First-principles data

Task: estimate the GFN1-xTB (tight binding) result for ordered W₀.₇₅Mo₀.₂₅Se₂ [Pmm2] (uniaxial ε_[100] = +1.6%, ε⊥ = 0).
Answer: hole effective mass mh* harmonically averaged over directions 0.728 m_e, E(ε) − E(0) 2.433 meV atom⁻¹ and uniaxial stress σ (positive in tension) 2.514 GPa

Task: estimate the PBEsol result for Tl3AsS3 [R3m] (+2% biaxial strain in the (11-20) plane).
Answer: hole effective mass mh* harmonically averaged over directions 0.474 m_e, E(ε) − E(0) 2.219 meV atom⁻¹ and average in-plane stress (tensile positive) 0.709 GPa

Task: estimate the PBE result for SnPbF₂I₂ [P4mm].
Answer: hole effective mass mh* harmonically averaged over directions 1.348 m_e

Q: What does LDA give for ordered WS₀.₂₅Se₁.₇₅ [Pm]?
A: The hole effective mass mh* harmonically averaged over directions is 0.825 m_e.

Q: What does PBE+D3(BJ) give for Cs2ZnSeSO6 [R-3m] (R-3m order with 100% unlike pairs) (remark: doubtful)?
A: The hole effective mass mh* harmonically averaged over directions is 6.579 m_e.

Q: What does PBE give for CdLu₂S₄ thiospinel?
A: The hole effective mass mh* harmonically averaged over directions is 0.464 m_e, the isotropic shear modulus μ (Hill approximation) is 24.72 GPa, the E_Hill is 65.96 GPa, the elastic constant C11 is 88.87 GPa and the elastic constant C12 is 54.99 GPa.

Q: What does LDA give for Al₄Br₇ [R3̄m]?
A: The hole effective mass mh* harmonically averaged over directions is 2.130 m_e.

Q: What does r2SCAN give for Al2Te3 [Cc] (remark: doubtful)?
A: The hole effective mass mh* harmonically averaged over directions is 0.525 m_e.

Q: What does revPBE give for ordered Sn₀.₂₅Si₀.₇₅O₂ [P3] (at the lattice parameters of GeSi₃O₈)?
A: The hole effective mass mh* harmonically averaged over directions is 2.327 m_e.

Q: What does mBJ give for jadeite (AlNaSi₂O₆) (ε_biax = +1.5% in the (001) plane)?
A: The hole effective mass mh* harmonically averaged over directions is 3.382 m_e.

Task: estimate the PBE result for hexagonal diamond (carbon) (ε_biax = +1.6% in the (0001) plane).
Answer: hole effective mass mh* harmonically averaged over directions 0.459 m_e, E(ε) − E(0) 11.00 meV atom⁻¹ and average in-plane stress (tensile positive) 19.02 GPa
In experiments on unstrained C (diamond, Fd-3m), the hole mass is 0.75 m_e (298 K).

Task: estimate the LDA result for ordered Ba₀.₅Ca₀.₅WO₄ [I4̄] (remark: doubtful).
Answer: hole effective mass mh* harmonically averaged over directions 2.198 m_e

Task: estimate the LDA result for LaPb2NbO6 [Pmm2] (remark: doubtful).
Answer: hole effective mass mh* harmonically averaged over directions 0.959 m_e

Task: estimate the r2SCAN result for GeSn₂N₄ [P2₁/m] (under uniaxial strain of +1.5% in the [001] direction) (remark: doubtful).
Answer: hole effective mass mh* harmonically averaged over directions 4.442 m_e

Q: What does PBEsol give for MgGe2ZnO4 [P3m1]?
A: The hole effective mass mh* harmonically averaged over directions is 2.589 m_e.

Q: What does r2SCAN give for Ti₂HfSr₃O₉ [P4/mmm] (at 8 GPa) (remark: doubtful)?
A: The hole effective mass mh* harmonically averaged over directions is 1.237 m_e.